Computed values

HfZr2TiO8 (P-4m2); r2SCAN; calculated E_g^dir: 2.724 eV
WMo3Se4Te4 (Imm2, orthorhombic), (010) plane strained biaxially by +2.25%; rev-vdW-DF2; calculated E_g^dir: 0.897 eV
Mg4ZnCdO6 (Pm, monoclinic); PBE0; calculated E_g^dir: 4.888 eV
cubic ZnS, (001) plane strained biaxially by -1.5%; HSE06@PBE; calculated E_g^dir: 3.417 eV [measured: unstrained ZnS (zincblende, F-43m): band gap 3.68 eV (300 K)]
hexagonal InGaO3 (P6_3/mmc, hexagonal), ε = +1.5% along [0001], all other strain components zero; HSE06@PBE; calculated E_g^dir: 3.232 eV [measured: unstrained InGaO3 (β-Ga2O3 type, C2/m): band gap 3.3 eV (approximate)]
CsAuSe (Cmcm), +2.25% biaxial strain in the (001) plane, other dimensions held; PBE0@PBE; calculated E_g^dir: 3.462 eV
6H-SiC, initially P63mc, polymorph 1; PBEsol; calculated E_g^dir: 3.018 eV [measured: SiC (cubic, F-43m): smallest direct gap 6.0 eV (300 K)]
cubic BAs (F-43m, cubic), pressurized to 3 GPa; MS2; calculated E_g^dir: 3.918 eV [measured: BAs (F-43m) at ambient pressure: smallest direct gap 4.12 eV (298 K, ellipsometry)]
ZnO (F-43m, cubic), -4.5% (110) biaxial strain, out-of-plane dimension fixed; LDA (VWN); calculated E_g^dir: 0.752 eV [measured: unstrained ZnO (zinc blende, F-43m): band gap 3.27 eV]
PbBi2Se4, sheet, +2% uniaxial strain in its plane, at right angles to a shortest lattice vector; SCAN; calculated E_g^dir: 1.311 eV
In2AlGaO6 (R3, rhombohedral), (0001) plane strained biaxially by +1.2%; HSE06@PBE; calculated E_g^dir: 3.487 eV
ZrPtSi (F-43m, cubic); HSE06; calculated E_g^dir: 2.488 eV